Calculated properties

Ir(hfac)(CO)2/N2H4 thermal ALD process for Ir on Ir(211), doses: 10 Pa for 2 s then 100 Pa for 10 s, with 5 s purges, hfac: hexafluoroacetylacetonate; a mean-field microkinetic model on optB88-vdW//rev-vdW-DF2 (worse than guessing on published processes) (remark: this model missed its lab check; every site acts as a step edge in the model; the precursor already loosens a ligand as it lands; the model has no sink for the precursor's carbon, so any that stays limits growth); minimum temperature of the ALD window, scanned from 50 to 400 °C 325 °C
the reaction CH3CHCH2N(CH3)CH3* → CH3CHCHN(CH3)CH3* + H* on Ni/Si-terminated NiSi(010) (axes b < a < c); harmonic transition-state theory on rev-vdW-DF2 (remark: this method missed its lab check on barriers; a much lower path may exist); 200 °C forward rate constant, log10(k/s⁻¹) 2.6; 300 °C forward rate constant, log10(k/s⁻¹) 4.7; 400 °C forward rate constant, log10(k/s⁻¹) 6.2; log10 of the reverse rate constant in s⁻¹ at 300 °C, per site at unit coverages 5.7
amorphous In-Ga-O with In:Ga = 1:2, In atom (bonded to 6 O at 2.11 to 2.41 Å), defect-free, quenched sample 7; r²SCAN with semicore states (remark: such values missed their lab check, which had only other elements; a learned potential made the glass; the sign means little, as η is near 1); ¹¹⁵In quadrupole coupling C_Q (eQV_zz/h) -153 MHz
HfO2 (polar orthorhombic Pca2₁) doped with La on 6.25% of the cation sublattice and charge-balanced by vacancies on 1.56% of O sites, (001) film at +2% biaxial strain, one quasi-random Hf30La2O63 cell, uniform polarization reversal with oxygen crossing the cation planes, through Pbcm; r²SCAN+rVV10; volume per cation at the transition state 33.77 Å3; computed bandgap (at the transition state) 3.71 eV
polar orthorhombic (Pca21) HfO2 with Mg on 3.12% of the cation sites and Nb on 6.25% of the cation sites, stress-free, one quasi-random Hf29Nb2MgO64 cell, uniform polarization reversal through the tetragonal structure; r²SCAN (remark: not checked against measurements); ΔE between final and initial polarization states, E_final − E_initial, with dopants kept on their original sites -1.2 meV per formula unit; ferroelectric polarization Ps along c, half of the total reversal 2P_s 51.9 μC cm⁻²
cubic aluminum antimonide (AlSb) (F-43m, #216), PKA on the Sb sublattice, bonded to 4 Al, 144-atom cell at 0 K, kicked along [-0.2 -1 -0.57], 29° from pointing at a bonded neighbour, on a line that passes 1.3 Å from the Al atom 2.3 Å ahead, one trajectory after a recoil of 17.2 eV; HSE06 on r²SCAN geometries (remark: not checked against measurements); maximum potential energy along the trajectory relative to the perfect crystal 14.91 eV
glassy SiO_x at x = 1.5 (Si44O66 structural model), reaction Si-O + HCl → Si-Cl + H-O of one molecule with one Si-O bond, at one 1.63 Å bond picked as typical, with the attacked Si bonded to 3 O and 1 Si, and the leaving O to 2 Si at an angle of 146° to the bond, at the transition state; r²SCAN+rVV10 (remark: the glass is a bond-switching model; the attacked bond doesn't fully break); distance between the attacked Si and the leaving O 1.87 Å; separation between the Si under attack and the incoming molecule's Cl 2.54 Å; distance d(Cl–H) between the molecule's Cl and the H being transferred 2.60 Å; r(leaving O···transferred H) 0.98 Å
Ag at the Σ13 (510)[001] symmetric tilt grain boundary in bcc Mo, 1.32 solute atoms per nm²; PBEsol (remark: the same calculation in r2SCAN missed its lab check); most negative segregation energy among the sites, from the most stable site in bulk Mo (negative = attractive) -1.11 eV
amorphous In-Ga-Zn-O (In:Ga:Zn = 2:3:1), O atom (neighbours Ga at 1.88 Å (which has 4 O), Zn at 2.09 Å (4 O), In at 2.21 Å (5 O), Ga at 2.23 Å (5 O); 2.1 Å from the defect) at an O vacancy (charge +2; the missing O was bonded to 1 In and 2 Ga; nearest metals In at 2.0 Å, Ga at 2.3 Å, Ga at 2.5 Å, Ga at 3.5 Å and Ga at 3.7 Å); LAK on r²SCAN geometries (remark: such values missed their lab check; a learned potential made the glass; includes a lasting rearrangement of the glass); ¹⁷O QCC (C_Q) 2.03 MHz; EFG asymmetry parameter η 0.38
Au(111) (clean surface), surface Au atom (bonded to 9 Au, and to Si of the adsorbate; 0.2 Å above the adsorbate-free surface's top heavy atom) beside the adsorbed product of the step SiMe3(NMe2) → SiMe3* + NMe2*, coverage 0.86 per nm²; RPBE ΔSCF on r²SCAN+rVV10 geometries (remark: its lab check passed, but had no case like this; the real surface's full reconstruction is left out; the product may have lower forms); Au 4f7/2 binding energy (referenced to the Fermi level, calibrated to one measured line) 84.18 eV; Au 4f7/2 binding energy shift relative to the substrate peak 0.24 eV
P-doped amorphous SiO2 (PSG) with eight Si atoms for every P atom (simulation cell Si32P4O74), reaction P-O + CH3OH → P-OCH3 + H-O of one molecule with one P-O bond, at one 1.59 Å bond picked for a low product, with the attacked P bonded to 4 O, and the leaving O to 2 P at an angle of 132° to the bond, with the molecule beside it, before it reacts; r²SCAN+rVV10 (remark: the glass is a bond-switching model); Bader charge on P at the site of attack 3.76 e; partial charge (Bader) on the leaving O -1.56 e; Bader charge of the molecule-derived O -1.21 e; atoms-in-molecules (AIM) net charge of the transferred hydrogen 0.64 e
amorphous In-Zn-O with In:Zn = 2:1, O atom (bonded to 3 In; 3.84 Å from the defect) at interstitial H (charge -1; as H on metal; nearest metals Zn at 1.7 Å, In at 1.9 Å, In at 2.7 Å, In at 3.1 Å and In at 3.2 Å); HSE06 on r²SCAN geometries (remark: such values missed their lab check; a learned potential made the glass; usually not the lowest form at this charge); ¹⁷O QCC (C_Q) 5.37 MHz
MgO (Fm-3m), Cr on Mg's site, charge 0, spin 2, about D4h symmetry, nucleus: O with 1 Cr at 2.07 Å and 5 Mg at 2.12 to 2.13 Å, 2.07 Å from the atom with the most spin, mean of 2 alike; PBEsol on HSE06 geometries; ¹⁷O Fermi contact term 1.49 MHz; A_dip(¹⁷O) (A∥ = A_iso + 2A_dip) 1.08 MHz; ¹⁷O nuclear quadrupole coupling e²Qq/h -1.50 MHz; ∫(ρ↑ − ρ↓) dV over the atom's Voronoi cell 0.040 electrons
In2O3 with an amorphous structure, O atom (bonded to 4 In; 3.52 Å from the defect) at an O vacancy (charge 0; the missing O was bonded to 4 In; nearest metals In at 1.8 Å, In at 1.9 Å, In at 2.2 Å, In at 2.9 Å and In at 3.5 Å); r²SCAN (remark: not checked against measurements; a learned potential made the glass; it may ionize in a larger cell; with the core hole its sign may differ); initial-state O 1s core-level binding energy shift relative to the O average in the defect-free film 0.11 eV; O 1s binding energy shift in the initial-state approximation, relative to the same atom without the defect -0.01 eV
Si substituting for C close to the interface between SiO2 and 4H-SiC(1-100), 5.6 Å into the 4H-SiC from interface 1, at a site bonded to 4 Si; TASK (remark: one site in one model; the same calculation in HSE06 missed its lab check); effective correlation energy U_eff at charge state +1 0.35 eV
cubic trimolybdenum silicide (Mo3Si) (Pm-3n, #223), Cr dopant on a Mo site, rich limits set by the pure elements or spontaneous vacancies, ignoring other compounds; r²SCAN (remark: not checked against measurements); Cr impurity formation energy in the Mo-rich limit, referenced to bulk Cr 0.53 eV; Cr impurity formation energy in the Si-rich limit, referenced to bulk Cr 0.09 eV
InGaZnO4 with an amorphous structure, Ga atom (bonded to 4 O; 3.30 Å from the defect) at an O vacancy holding one H (charge -1; as H on metal; the missing O was bonded to 2 In, 1 Ga and 1 Zn; nearest metals In at 1.8 Å, Zn at 1.9 Å, Ga at 2.3 Å, In at 2.6 Å and Zn at 3.0 Å); LAK on r²SCAN geometries (remark: such values missed their lab check; a learned potential made the glass; it may ionize in a larger cell; metals trap two of the electrons, and in HSE06 such forms are almost never as stable as charge +1; the sign means little, as η is near 1); NQCC C_Q for Ga-71 -21.5 MHz
amorphous In-Ga-Zn-O (In:Ga:Zn = 3:2:1), In atom (bonded to 5 O; 3.95 Å from the defect) at interstitial H (charge +1; as a hydroxyl; nearest metals Zn at 2.4 Å, In at 2.5 Å, Zn at 2.5 Å, Ga at 2.6 Å and Zn at 2.7 Å); LAK on r²SCAN geometries (remark: such values missed their lab check, which had only other elements; a learned potential made the glass); ¹¹⁵In quadrupole coupling C_Q (eQV_zz/h) 285 MHz
O-deficient site (V_O) with added H close to the a-La2O3/a-SiO2 interface, 1.8 Å into the amorphous La2O3 from interface 1; HSE06 (remark: one site in one model; shallow levels aren't counted; the passivant doesn't stay bonded at the defect; includes a wider rearrangement of the stack); stable charge state at the VBM of amorphous La2O3 3 e; charge state of lowest formation energy at the conduction band minimum of amorphous La2O3 -1 e
gaseous RuH2(CO)4, name: tetracarbonyldihydridoruthenium; G0W0@ωB97X-D3(BJ)//ωB97X-D3(BJ) (remark: not checked against measurements); binding energy of occupied level 1 counted down from the HOMO, degenerate levels counted once 9.8 eV; binding energy of occupied level 2 counted down from the HOMO, degenerate levels counted once 10.0 eV; binding energy of occupied level 3 counted down from the HOMO, degenerate levels counted once 10.2 eV; binding energy of occupied level 4 counted down from the HOMO, degenerate levels counted once 11.0 eV; binding energy of occupied level 5 counted down from the HOMO, degenerate levels counted once 14.8 eV; binding energy of occupied level 6 counted down from the HOMO, degenerate levels counted once 15.8 eV
O interstitial in amorphous In-Ga-Zn-O (In:Ga:Zn = 3:1:1), at a site where it rests at charge 0 as a peroxide ion, with O bonded to In at 2.23 Å, In at 2.26 Å, and O bonded to In at 2.08 Å, Ga at 2.14 Å, Fermi level at the conduction band minimum, against ½O2; r²SCAN (remark: a learned potential made the glass; not checked against measurements, and a related check on crystals missed; one site in one model; includes a lasting rearrangement of the glass); defect formation energy, q = -2 -0.32 eV
bare RuAl(110), ordered monolayer of the carboxylic acid C12H22O2 (R-COOH → RCOO* + ½ H2, R = undec-10-enyl), 3.99 molecules per nm², 1 per cell; rev-vdW-DF2 (remark: r2SCAN+rVV10's magnetism here may be an artefact); number of gauche defects in the chains 0 per cell; mean count of surface attachment bonds 2 per molecule; O_ads–Al_surf bond distance 1.92 Å; O_ads–Ru_surf bond distance 2.13 Å
Ga2O3 with an amorphous structure, Ga atom (bonded to 4 O; 4.00 Å from the defect) at interstitial H (charge +1; as a hydroxyl; nearest metals Ga at 2.3 Å, Ga at 2.3 Å, Ga at 2.5 Å, Ga at 2.5 Å and Ga at 3.1 Å); r²SCAN (remark: such values missed their lab check; a learned potential made the glass; the sign means little, as η is near 1); NQCC C_Q for Ga-71 -13.9 MHz; EFG asymmetry parameter η 0.96
amorphous Ga-Zn-O with Ga:Zn = 5:1, O atom (of a hydroxyl; neighbours Ga at 1.84 Å (which has 4 O), Ga at 1.89 Å (5 O); H at 1.044 Å; 1.04 Å from the defect) at interstitial H (charge +1; as a hydroxyl; nearest metals Ga at 2.3 Å, Ga at 2.4 Å, Zn at 2.4 Å, Ga at 2.7 Å and Ga at 2.8 Å), 1 eV broadening, energy scale calibrated to ZnO's measured peak; r²SCAN with a full core hole (remark: such values missed their lab check; a learned potential made the glass); O K-edge absorption onset at a cross section of 0.25 Mb 534.26 eV; E_centroid (O K-edge XAS, 528–548 eV) 540.01 eV; position of the 1st of 2 absorption peaks at the O K edge 538.7 eV; O K-edge absorption peak energy (2nd of 2 peaks) 541.2 eV
amorphous HfO2 on amorphous InGaZnO4, O atom (bonded to 1 In at 2.07 Å, 1 Hf at 2.07 Å and 2 Zn at 2.18 to 2.25 Å; bonded to the added Hf; 2.5 Å into the amorphous InGaZnO4 from the interface) at Hf on Ga's site with added H (charge +2; 2.3 Å into the amorphous InGaZnO4 from the interface) in a stack; PBEsol ΔSCF on HSE06 geometries (remark: atoms' shifts narrowly missed their lab check; one small model of the interface; includes a wider rearrangement of the stack); XPS binding-energy shift of O 1s from the same atom's defect-free value 0.73 eV; contribution of initial-state effects to the oxygen 1s XPS shift compared with the same atom without the defect 0.88 eV; final-state contribution to the O 1s core-level shift relative to the same atom without the defect -0.15 eV
an As vacancy near the interface of pseudomorphic Al0.25Ga0.75As on GaAs(001), 7.8 Å into the Al0.25Ga0.75As from interface 2, at a site bonded to 1 Al + 3 Ga; HSE06 (remark: one site in one model; a metastable level; not converged with the cell's size; this method missed its lab check); E(-2/-3) − EV, with EV of Al0.25Ga0.75As 1.22 eV; thermodynamic transition level (-2/-3), energy below the conduction band edge of Al0.25Ga0.75As 0.35 eV
isolated AlN(10-10) slab of 6 cation planes built from the P6_3mc wurtzite phase, 3×2 cell, bare, doped with 1 La for Al per 92 Å² cell, dopants in the outermost cation layer; one-shot HSE06 on r²SCAN+rVV10 orbitals and geometries (remark: not checked against measurements); solution energy (taking up rock-salt LaN and giving off wurtzite AlN) -1.268 eV per La
Ga–P bond oxidation in Ga(OH)2(H2O)-PH2 (GaP cluster model) by aqueous Cl2, 3 further explicit waters, etchant at 1 mol/L, multistep oxidation; ωB97M-V/C-PCM//B3LYP-D4 (remark: this method missed its lab check; in ωB97M-V/SMD it lies below a neighboring minimum, so is no barrier from that side; includes the metal's uptake of water; the metal may hold too few waters); Gibbs energy at 25 °C of the second transition state, where the gallium–phosphorus bond breaks, referenced to infinitely separated reactants -233.4 kJ/mol
amorphous In-Zn oxide (In:Zn = 1:5), O atom (neighbours Zn at 2.02 Å (which has 3 O), Zn at 2.11 Å (4 O), In at 2.20 Å (5 O), In at 2.22 Å (5 O); 3.0 Å from the defect) at an O vacancy holding one H (charge +1; as H on metal; the missing O was bonded to 4 Zn; nearest metals Zn at 1.9 Å, Zn at 2.0 Å, Zn at 2.2 Å, Zn at 2.3 Å and Zn at 2.7 Å); r²SCAN (remark: such values missed their lab check; a learned potential made the glass); ¹⁷O QCC (C_Q) 2.78 MHz; EFG asymmetry parameter η 0.49
amorphous In-Ga-Zn oxide (In:Ga:Zn = 2:1:2), In atom (with a share of the trapped electrons; neighbours O at 2.19, 2.19, 2.25 and 2.29 Å; nearest metal In at 2.85 Å; 1.97 Å from the defect) at an O vacancy holding one H (charge -1; as H on metal; the missing O was bonded to 2 In and 2 Zn; nearest metals In at 2.0 Å, Zn at 2.0 Å, In at 2.1 Å, Zn at 2.3 Å and Ga at 3.4 Å); HSE06 ΔSCF on r²SCAN geometries (remark: not checked against measurements; a learned potential made the glass; it may ionize in a larger cell; metals trap two of the electrons, and in HSE06 such forms are almost never as stable as charge +1; without the cell's charged background, about 0.2 eV higher per unit of positive charge); ΔEB(In 3d) with respect to the pristine-film In average -0.48 eV
indium on the hafnium site near the interface of a-HfO2 on a-InGaZn4O7, 1.1 Å into the amorphous HfO2 from interface 2, at a site bonded to 6 O; HSE06 (remark: one site in one model); net spin moment, q = 0 1 μ_B; nearest-neighbor distance of the In atom, to O, charge state 0 2.030 Å; IAO partial charge on In (charge state 0) 1.11 e; largest atomic Hirshfeld spin population, on O, charge state 0 0.63 μ_B
reaction [Co(C2H4NO2)(H2O)4]²⁺ ⇌ [Co(C2H4NO2)(OH)(H2O)3]⁺ + H⁺ in aqueous solution, ligand, in any protonation state: glycinate; r²SCAN-D4/SMD//B3LYP-D4 with no outer waters and a literature proton hydration energy (remark: the same calculation in ωB97M-V/SMD missed its lab check; the method's mean absolute error on like measurements is 4.0 log units); acid ionization constant (pK_a) at 25 °C -0.4